First-principles data

Formula & System & Theory & Result \\
\hline
Ge(111) surface with all other surface sites capped by H & reaction F* + H* → HF(g) (recombinative desorption) at two neighbouring top atoms (Ge-F and Sn-H), A = 1.25 nm² per surface cell & r2SCAN+rVV10 & F-H distance at the transition state (a bond that the reaction forms) 1.24 Å; Sn-H distance at the transition state (a bond that the reaction breaks) 2.00 Å; Ge-F distance at the transition state (a bond that the reaction breaks) 1.99 Å; lower bound on the transition state's imaginary frequency 1045 cm-1 \\
4H-SiC(11-20) passivated with hydrogen except at the sites involved & reaction F* + H* → HF(g) (recombinative desorption) at two bonded surface atoms (Si-F and C-H), in-plane supercell area of 1.07 nm² & r2SCAN+rVV10 & F-H distance at the transition state (a bond that the reaction forms) 0.98 Å; C-H distance at the transition state (a bond that the reaction breaks) 1.80 Å; Si-F distance at the transition state (a bond that the reaction breaks) 2.75 Å \\